Computed values

Task: estimate the mTASK result for Ca substituting for Y in beta-Y2Si2O7 (C2/m) (1 in 6).
Answer: net magnetic moment of the simulation cell (spin only) 1 μB and maximum local spin moment 0.284 μB

Task: estimate the HSE06 result for the strontium silver oxide SrAgO2 (#12).
Answer: computed bandgap energy 1.89 eV

Q: What does MS1 give for the (001) surface of yttrium copper silicide Y3Cu4Si2 (#12) (7.7 Å thick film) (remark: doubtful: it includes the strain energy of another functional's geometry)?
A: The surface energy σ is 1.18 J m⁻².

Q: What does r2SCAN+D3(BJ)-ATM give for the (100) surface of rubidium silver bismuth chloride Rb2AgBiCl6 (#87) (14.6 Å thick film)?
A: The CBM depth below vacuum is 3.70 eV.

Q: What does PBEsol give for In4PAsSb2 (#156)?
A: The lowest ω_opt(Γ) (< 0 if imaginary) is 26.70 cm⁻¹.

Q: What does r2SCAN give for the (11-20) surface of SnGe8C (R3m) (3.9 Å film)?
A: The work function Φ is 4.50 eV.

Task: estimate the r2SCAN result for a neutral missing S atom (next to 1 Mg and 3 Y) in magnesium yttrium chromium sulfide Mg2Y3CrS8 (#166) (supercell size: 28 atoms, reference: pure elements).
Answer: ΔE_f 4.66 eV

Task: estimate the HSE06 result for As on the P site (site 1 of 4) in HgGa4P4Se (#8) (site fraction 1/12).
Answer: ΔE_sub 0.05 eV

Task: estimate the r2SCAN result for a neutral Si vacancy (site 9 of 12) in GeSi12C3 (P1) (32-atom cell, from the pure elements).
Answer: ΔE_f 0.97 eV

Task: estimate the PBEsol result for the VW2Ge3Si3(110) surface (#107) (4.6 Å thick film).
Answer: DOS within ~0.2 eV of E_F 0.640 states/eV per atom

Task: estimate the PET-OMat-S (machine-learned potential) result for Zn2GeSiAs4 (P1).
Answer: cell volume per atom 23.1 Å³/atom

Task: estimate the PET-OMAD-S (machine-learned potential) result for the La-Sc-Zn compound LaSc5Zn4 (#123).
Answer: cell volume per atom 20.1 Å³/atom

Task: estimate the PBEsol result for SrAl2Ge2 (Fmmm).
Answer: cell parameter a 5.920 Å, unit cell dimension b 5.934 Å, lattice parameter c 12.18 Å, theoretical density 4.452 g/cc, mean nearest-neighbour (NN) spacing 2.743 Å and average distance from Sr to its 16 nearest neighbors 3.511 Å

Task: estimate the r2SCAN+D3(BJ)-ATM result for the Ca-Pd-Sn compound CaPd2Sn (#194).
Answer: computed bandgap energy 0.00 eV

Q: What does r2SCAN+rVV10 give for Al on the Ni site in nickel silicide Ni3Si (#221) (site fraction 1/24)?
A: The DOS within ~0.4 eV of E_F is 0.477 states/eV per atom.

Q: What does HSE12s give for PtCoGe (P3m1)?
A: The DOS within ~0.2 eV of E_F is 0.252 states/eV per atom, the spin polarisation of the electronic states near the Fermi level is 0.08 % and the maximum local spin moment is 2.266 μB.

Q: What does r2SCAN give for the (101) surface of Nb5Ir4Pd (P4/mmm) (8.4 Å film)?
A: The DOS within ~0.2 eV of E_F is 0.780 states/eV per atom.

Task: estimate the OFR2 result for the francium chromium nitride FrCrN2 (#227).
Answer: DOS within ~0.4 eV of E_F 0.417 states/eV per atom

Task: estimate the PET-OMAD-S (machine-learned potential) result for Zr3Hf3Ge2P (#189).
Answer: cell volume per atom 18.8 Å³/atom

Q: What does HSE06 give for a neutral vanadium-on-Ge antisite (site 1 of 2) in vanadium ruthenium germanide V12RuGe3 (#47) (supercell size: 32 atoms, reference: pure elements) (remark: doubtful: it includes the strain energy of another functional's geometry)?
A: The ΔE_f is 1.59 eV.

Q: What does MS0 give for the (11-20) surface of Ga-Al compound GaAl5 (#187) (8.5 Å thick film)?
A: The work function Φ is 4.04 eV.

Q: What does PET-OMat-S (machine-learned potential) give for Y4CS3 (#139)?
A: The B_0 is 94 GPa.

Q: What does PBEsol give for NbNi2Al5 (I4/mmm)?
A: The B_0 is 146 GPa.

Task: estimate the HISS result for the Ga2BAs3(100) surface (#119) (5.6 Å thick film).
Answer: computed bandgap energy 0.00 eV